DFT results

formula & functional & result \\
\hline
Zn(triazine)2SiF6 & VASP (PBE-D3) & PLD 3.14 Å; binding energy of CO$_2$ 55.6 kJ mol⁻¹; binding energy of C$_2$H$_2$ 57.0 kJ mol⁻¹; Xe binding energy 32.9 kJ mol⁻¹ \\
Cd(pyrazine)(triazine)NbOF5 & our DFT code (PBE-D4) & PLD 4.18 Å; binding energy of CO$_2$ 42.1 kJ mol⁻¹; binding energy of C$_2$H$_2$ 41.4 kJ mol⁻¹; Xe binding energy 36.3 kJ mol⁻¹ \\
Cd(pyz)2(GeF$_6$) & our DFT code (PBE-D4) & PLD 4.23 Å; binding energy of CO$_2$ 42.9 kJ mol⁻¹; binding energy of C$_2$H$_2$ 47.1 kJ mol⁻¹ \\
Ni(pyz)2(SnF$_6$) & r2SCAN-D4 geometry with van der Waals radii & PLD 3.03 Å \\
[Cd(pz)2(NbOF$_5$)] (pz = pyrazine) with an applied strain of −0.5% & our DFT code (PBE-D4) & PLD 4.28 Å; binding energy of CO$_2$ 39.7 kJ mol⁻¹; binding energy of C$_2$H$_2$ 40.4 kJ mol⁻¹; Xe binding energy 36.7 kJ mol⁻¹ \\
Zn(pyrazine)2SiF6 at −1% strain & our DFT code (rVV10) & PLD 3.44 Å; binding energy of CO$_2$ 57.1 kJ mol⁻¹; binding energy of C$_2$H$_2$ 61.2 kJ mol⁻¹; Xe binding energy 46.2 kJ mol⁻¹ \\
[Ni(pz)2(NbOF$_5$)] (pz = pyrazine) with an applied strain of +0.5% & r2SCAN-D4 geometry with van der Waals radii & PLD 3.12 Å \\
[Mg(pz)2(SiF$_6$)] (pz = pyrazine) with an applied strain of +1.5% & our DFT code (rVV10) & PLD 3.68 Å; binding energy of CO$_2$ 48.0 kJ mol⁻¹; binding energy of C$_2$H$_2$ 53.2 kJ mol⁻¹ \\
Zn(pyz)2(ZrF$_6$) & our DFT code (PBE-D4) & PLD 3.88 Å; binding energy of CO$_2$ 49.9 kJ mol⁻¹; binding energy of C$_2$H$_2$ 55.6 kJ mol⁻¹; Xe binding energy 38.4 kJ mol⁻¹ \\
Zn(pyrazine)2SnF6 at +0.5% strain & our DFT code (rVV10) & PLD 3.91 Å; binding energy of CO$_2$ 55.6 kJ mol⁻¹; binding energy of C$_2$H$_2$ 60.5 kJ mol⁻¹; Xe binding energy 45.3 kJ mol⁻¹ \\
Ni(pyz)2(ZrF$_6$) & our DFT code (PBE-D4) & PLD 2.96 Å; binding energy of CO$_2$ 61.6 kJ mol⁻¹; binding energy of C$_2$H$_2$ 60.3 kJ mol⁻¹; Xe binding energy 36.6 kJ mol⁻¹ \\
Mg(pyz)2(GeF$_6$) & r2SCAN-D4 geometry with van der Waals radii & PLD 3.53 Å \\
[Mn(pz)2(SnF$_6$)] (pz = pyrazine) with an applied strain of −0.4% & r2SCAN-D4 geometry with van der Waals radii & PLD 4.02 Å \\
Ni(pyrazine)2ZrF6 at +0.9% strain & our DFT code (PBE-D4) & PLD 3.05 Å; Xe binding energy 37.3 kJ mol⁻¹ \\